DFT results

According to a collision-limit estimate on ωB97M-V//PBE0-D3(BJ), the gas-phase reaction La(OMe)3 → La(OMe)2 + OMe (remark: not checked against measurements) has a common logarithm of an upper bound on the high-pressure-limit rate constant in s⁻¹ at 200 °C of -31.9, a common logarithm of an upper bound on the high-pressure-limit rate constant in s⁻¹ at 300 °C of -23.2 and a common logarithm of an upper bound on the high-pressure-limit rate constant in s⁻¹ at 400 °C of -17.1.

At the a collision-limit estimate on r2SCAN-D4//PBE0-D3(BJ) level, the gas-phase reaction MgCpI → MgCp + I (remark: not checked against measurements) shows a common logarithm of an upper bound on the high-pressure-limit rate constant in s⁻¹ at 200 °C of -20.8, a common logarithm of an upper bound on the high-pressure-limit rate constant in s⁻¹ at 300 °C of -14.3 and a common logarithm of an upper bound on the high-pressure-limit rate constant in s⁻¹ at 400 °C of -9.7.

At the a collision-limit estimate on PBE0-D3(BJ) level, the gas-phase reaction GaCl2(OMe) → GaCl(OMe) + Cl (remark: not checked against measurements) shows a common logarithm of an upper bound on the high-pressure-limit rate constant in s⁻¹ at 200 °C of -27.4, a common logarithm of an upper bound on the high-pressure-limit rate constant in s⁻¹ at 300 °C of -19.6 and a common logarithm of an upper bound on the high-pressure-limit rate constant in s⁻¹ at 400 °C of -14.2.

According to a collision-limit estimate on CCSD(T)//PBE0-D3(BJ), the gas-phase reaction MnCl3 → MnCl2 + Cl (remark: not checked against measurements; a large T1 diagnostic) has a common logarithm of an upper bound on the high-pressure-limit rate constant in s⁻¹ at 200 °C of -1.4, a common logarithm of an upper bound on the high-pressure-limit rate constant in s⁻¹ at 300 °C of 1.6 and a common logarithm of an upper bound on the high-pressure-limit rate constant in s⁻¹ at 400 °C of 3.6.

According to a collision-limit estimate on CCSD(T)//PBE0-D3(BJ), the gas-phase reaction CCl4 → CCl3 + Cl (remark: not checked against measurements) has a common logarithm of an upper bound on the high-pressure-limit rate constant in s⁻¹ at 200 °C of -13.0, a common logarithm of an upper bound on the high-pressure-limit rate constant in s⁻¹ at 300 °C of -7.6 and a common logarithm of an upper bound on the high-pressure-limit rate constant in s⁻¹ at 400 °C of -3.8.

At the a collision-limit estimate on PBE0-D3(BJ) level, the gas-phase reaction MnCp(CO)2(PMe3) → MnCp(CO)2 + PMe3 (remark: not checked against measurements; a ground state's spin is unsure) shows a common logarithm of an upper bound on the high-pressure-limit rate constant in s⁻¹ at 200 °C of -1.2, a common logarithm of an upper bound on the high-pressure-limit rate constant in s⁻¹ at 300 °C of 2.6 and a common logarithm of an upper bound on the high-pressure-limit rate constant in s⁻¹ at 400 °C of 5.3.

According to a collision-limit estimate on r2SCAN-D4//PBE0-D3(BJ), the gas-phase reaction TaCl4(NiPr2) → TaCl4 + NiPr2 (remark: not checked against measurements) has a common logarithm of an upper bound on the high-pressure-limit rate constant in s⁻¹ at 200 °C of -11.8, a common logarithm of an upper bound on the high-pressure-limit rate constant in s⁻¹ at 300 °C of -6.2 and a common logarithm of an upper bound on the high-pressure-limit rate constant in s⁻¹ at 400 °C of -2.4.

At the a collision-limit estimate on r2SCAN-D4//PBE0-D3(BJ) level, the gas-phase reaction Sc(iPrCp)3 → Sc(iPrCp)2 + iPrCp (remark: not checked against measurements) shows a common logarithm of an upper bound on the high-pressure-limit rate constant in s⁻¹ at 200 °C of -9.1, a common logarithm of an upper bound on the high-pressure-limit rate constant in s⁻¹ at 300 °C of -3.6 and a common logarithm of an upper bound on the high-pressure-limit rate constant in s⁻¹ at 400 °C of 0.2.

According to a collision-limit estimate on ωB97M(2)//PBE0-D3(BJ), the gas-phase reaction Pt(C2H4)(CO)3 → Pt(CO)3 + C2H4 (remark: not checked against measurements) has a common logarithm of an upper bound on the high-pressure-limit rate constant in s⁻¹ at 200 °C of 12.9.

According to a collision-limit estimate on ωB97M-V//PBE0-D3(BJ), the gas-phase reaction BCl2(OH) → BCl2 + OH (remark: not checked against measurements) has a common logarithm of an upper bound on the high-pressure-limit rate constant in s⁻¹ at 200 °C of -50.3, a common logarithm of an upper bound on the high-pressure-limit rate constant in s⁻¹ at 300 °C of -38.4 and a common logarithm of an upper bound on the high-pressure-limit rate constant in s⁻¹ at 400 °C of -30.0.

According to a collision-limit estimate on ωB97M(2)//PBE0-D3(BJ), the gas-phase reaction Sc(NHMe)3 → Sc(NHMe)2 + NHMe (remark: not checked against measurements) has a common logarithm of an upper bound on the high-pressure-limit rate constant in s⁻¹ at 200 °C of -23.6, a common logarithm of an upper bound on the high-pressure-limit rate constant in s⁻¹ at 300 °C of -16.2 and a common logarithm of an upper bound on the high-pressure-limit rate constant in s⁻¹ at 400 °C of -11.0.

At the a collision-limit estimate on r2SCAN-D4//PBE0-D3(BJ) level, the gas-phase reaction CoBr → Co + Br (remark: not checked against measurements) shows a common logarithm of an upper bound on the high-pressure-limit rate constant in s⁻¹ at 200 °C of -21.3, a common logarithm of an upper bound on the high-pressure-limit rate constant in s⁻¹ at 300 °C of -15.0 and a common logarithm of an upper bound on the high-pressure-limit rate constant in s⁻¹ at 400 °C of -10.6.

At the a collision-limit estimate on CCSD(T)//PBE0-D3(BJ) level, the gas-phase reaction GaH2(iBu) → GaH2 + iBu (remark: not checked against measurements) shows a common logarithm of an upper bound on the high-pressure-limit rate constant in s⁻¹ at 200 °C of -14.9, a common logarithm of an upper bound on the high-pressure-limit rate constant in s⁻¹ at 300 °C of -9.0 and a common logarithm of an upper bound on the high-pressure-limit rate constant in s⁻¹ at 400 °C of -4.8.

At the a collision-limit estimate on r2SCAN-D4//PBE0-D3(BJ) level, the gas-phase reaction AlH2(SiH3) → AlH(SiH3) + H (remark: not checked against measurements) shows a common logarithm of an upper bound on the high-pressure-limit rate constant in s⁻¹ at 200 °C of -20.0, a common logarithm of an upper bound on the high-pressure-limit rate constant in s⁻¹ at 300 °C of -13.7 and a common logarithm of an upper bound on the high-pressure-limit rate constant in s⁻¹ at 400 °C of -9.2.

At the a collision-limit estimate on CCSD(T)//PBE0-D3(BJ) level, the gas-phase reaction CuCp(NMe3) → CuCp + NMe3 (remark: not checked against measurements) shows a common logarithm of an upper bound on the high-pressure-limit rate constant in s⁻¹ at 200 °C of -2.4, a common logarithm of an upper bound on the high-pressure-limit rate constant in s⁻¹ at 300 °C of 1.1 and a common logarithm of an upper bound on the high-pressure-limit rate constant in s⁻¹ at 400 °C of 3.5.

At the a collision-limit estimate on r2SCAN-D4//PBE0-D3(BJ) level, the gas-phase reaction ZrCl3(SMe) → ZrCl3 + SMe (remark: not checked against measurements) shows a common logarithm of an upper bound on the high-pressure-limit rate constant in s⁻¹ at 200 °C of -19.7, a common logarithm of an upper bound on the high-pressure-limit rate constant in s⁻¹ at 300 °C of -13.1 and a common logarithm of an upper bound on the high-pressure-limit rate constant in s⁻¹ at 400 °C of -8.5.

At the a collision-limit estimate on PBE0-D3(BJ) level, the gas-phase reaction In(tBu)Cl2 → InCl2 + tBu (remark: not checked against measurements) shows a common logarithm of an upper bound on the high-pressure-limit rate constant in s⁻¹ at 200 °C of -2.9, a common logarithm of an upper bound on the high-pressure-limit rate constant in s⁻¹ at 300 °C of 1.0 and a common logarithm of an upper bound on the high-pressure-limit rate constant in s⁻¹ at 400 °C of 3.7.

At the a collision-limit estimate on r2SCAN-D4//PBE0-D3(BJ) level, the gas-phase reaction Cu(iPr-fmd) → Cu + iPr-fmd (iPr-fmd: N,N'-diisopropylformamidinato) (remark: not checked against measurements) shows a common logarithm of an upper bound on the high-pressure-limit rate constant in s⁻¹ at 200 °C of -11.2, a common logarithm of an upper bound on the high-pressure-limit rate constant in s⁻¹ at 300 °C of -6.2 and a common logarithm of an upper bound on the high-pressure-limit rate constant in s⁻¹ at 400 °C of -2.7.

At the a collision-limit estimate on ωB97M-V//PBE0-D3(BJ) level, the gas-phase reaction Zr(NMe2) → Zr + NMe2 (remark: not checked against measurements; a ground state's spin is unsure; spin-orbit coupling is treated only roughly) shows a common logarithm of an upper bound on the high-pressure-limit rate constant in s⁻¹ at 200 °C of -19.5, a common logarithm of an upper bound on the high-pressure-limit rate constant in s⁻¹ at 300 °C of -13.1 and a common logarithm of an upper bound on the high-pressure-limit rate constant in s⁻¹ at 400 °C of -8.7.

According to a collision-limit estimate on r2SCAN-D4//PBE0-D3(BJ), the gas-phase reaction GeCl3(dmp) → GeCl3 + dmp (dmp: 3-dimethylaminopropyl) (remark: not checked against measurements) has a common logarithm of an upper bound on the high-pressure-limit rate constant in s⁻¹ at 200 °C of -11.9, a common logarithm of an upper bound on the high-pressure-limit rate constant in s⁻¹ at 300 °C of -6.1 and a common logarithm of an upper bound on the high-pressure-limit rate constant in s⁻¹ at 400 °C of -2.1.

At the a collision-limit estimate on ωB97M-V//PBE0-D3(BJ) level, the gas-phase reaction TeI → Te + I (remark: not checked against measurements; spin-orbit coupling is treated only roughly) shows a common logarithm of an upper bound on the high-pressure-limit rate constant in s⁻¹ at 200 °C of -3.8, a common logarithm of an upper bound on the high-pressure-limit rate constant in s⁻¹ at 300 °C of -0.6 and a common logarithm of an upper bound on the high-pressure-limit rate constant in s⁻¹ at 400 °C of 1.6.

At the a collision-limit estimate on PBE0-D3(BJ) level, the gas-phase reaction Pt(EtCp)Me3 → PtMe3 + EtCp (remark: not checked against measurements) shows a common logarithm of an upper bound on the high-pressure-limit rate constant in s⁻¹ at 200 °C of -11.0, a common logarithm of an upper bound on the high-pressure-limit rate constant in s⁻¹ at 300 °C of -5.3 and a common logarithm of an upper bound on the high-pressure-limit rate constant in s⁻¹ at 400 °C of -1.4.

At the a collision-limit estimate on CCSD(T)//PBE0-D3(BJ) level, the gas-phase reaction WO2(NH2)2 → WO2(NH2) + NH2 (remark: not checked against measurements) shows a common logarithm of an upper bound on the high-pressure-limit rate constant in s⁻¹ at 200 °C of -26.4, a common logarithm of an upper bound on the high-pressure-limit rate constant in s⁻¹ at 300 °C of -18.6 and a common logarithm of an upper bound on the high-pressure-limit rate constant in s⁻¹ at 400 °C of -13.1.

According to a collision-limit estimate on CCSD(T)//PBE0-D3(BJ), the gas-phase reaction [ZnCl(OAc)]2 → 2 ZnCl(OAc) (remark: not checked against measurements) has a common logarithm of an upper bound on the high-pressure-limit rate constant in s⁻¹ at 200 °C of 6.4, a common logarithm of an upper bound on the high-pressure-limit rate constant in s⁻¹ at 300 °C of 8.7 and a common logarithm of an upper bound on the high-pressure-limit rate constant in s⁻¹ at 400 °C of 10.2.

According to a collision-limit estimate on CCSD(T)//PBE0-D3(BJ), the gas-phase reaction TaCl4(OSiH3) → TaCl3(OSiH3) + Cl (remark: not checked against measurements) has a common logarithm of an upper bound on the high-pressure-limit rate constant in s⁻¹ at 200 °C of -23.5, a common logarithm of an upper bound on the high-pressure-limit rate constant in s⁻¹ at 300 °C of -16.4 and a common logarithm of an upper bound on the high-pressure-limit rate constant in s⁻¹ at 400 °C of -11.4.

According to a collision-limit estimate on r2SCAN-D4//PBE0-D3(BJ), the gas-phase reaction GaMe2(acac) → GaMe2 + acac (acac: acetylacetonato) (remark: not checked against measurements) has a common logarithm of an upper bound on the high-pressure-limit rate constant in s⁻¹ at 200 °C of -28.5, a common logarithm of an upper bound on the high-pressure-limit rate constant in s⁻¹ at 300 °C of -19.9 and a common logarithm of an upper bound on the high-pressure-limit rate constant in s⁻¹ at 400 °C of -13.9.

At the a collision-limit estimate on PBE0-D3(BJ) level, the gas-phase reaction Al(NHtBu)3 → Al(NHtBu)2 + NHtBu (remark: not checked against measurements) shows a common logarithm of an upper bound on the high-pressure-limit rate constant in s⁻¹ at 200 °C of -21.7, a common logarithm of an upper bound on the high-pressure-limit rate constant in s⁻¹ at 300 °C of -14.2 and a common logarithm of an upper bound on the high-pressure-limit rate constant in s⁻¹ at 400 °C of -8.9.

According to a collision-limit estimate on ωB97M(2)//PBE0-D3(BJ), the gas-phase reaction AlH2(NEt2) → AlH(NEt2) + H (remark: not checked against measurements) has a common logarithm of an upper bound on the high-pressure-limit rate constant in s⁻¹ at 200 °C of -22.9, a common logarithm of an upper bound on the high-pressure-limit rate constant in s⁻¹ at 300 °C of -15.9 and a common logarithm of an upper bound on the high-pressure-limit rate constant in s⁻¹ at 400 °C of -11.0.

At the a collision-limit estimate on r2SCAN-D4//PBE0-D3(BJ) level, the gas-phase reaction MgCp(NHtBu) → MgCp + NHtBu (remark: not checked against measurements) shows a common logarithm of an upper bound on the high-pressure-limit rate constant in s⁻¹ at 200 °C of -14.3, a common logarithm of an upper bound on the high-pressure-limit rate constant in s⁻¹ at 300 °C of -8.5 and a common logarithm of an upper bound on the high-pressure-limit rate constant in s⁻¹ at 400 °C of -4.4.

According to a collision-limit estimate on PBE0-D3(BJ), the gas-phase reaction InH2(OMe) → InH(OMe) + H (remark: not checked against measurements) has a common logarithm of an upper bound on the high-pressure-limit rate constant in s⁻¹ at 200 °C of -13.5, a common logarithm of an upper bound on the high-pressure-limit rate constant in s⁻¹ at 300 °C of -8.2 and a common logarithm of an upper bound on the high-pressure-limit rate constant in s⁻¹ at 400 °C of -4.4.

According to a collision-limit estimate on ωB97M-V//PBE0-D3(BJ), the gas-phase reaction Fe(thd)2 → Fe(thd) + thd (thd: 2,2,6,6-tetramethyl-3,5-heptanedionato) (remark: not checked against measurements; a ground state's spin is unsure) has a common logarithm of an upper bound on the high-pressure-limit rate constant in s⁻¹ at 200 °C of -31.7, a common logarithm of an upper bound on the high-pressure-limit rate constant in s⁻¹ at 300 °C of -22.3 and a common logarithm of an upper bound on the high-pressure-limit rate constant in s⁻¹ at 400 °C of -15.7.

At the a collision-limit estimate on ωB97M(2)//PBE0-D3(BJ) level, the gas-phase reaction SeMeEt → SeMe + Et (remark: not checked against measurements) shows a common logarithm of an upper bound on the high-pressure-limit rate constant in s⁻¹ at 200 °C of -10.1, a common logarithm of an upper bound on the high-pressure-limit rate constant in s⁻¹ at 300 °C of -5.1 and a common logarithm of an upper bound on the high-pressure-limit rate constant in s⁻¹ at 400 °C of -1.5.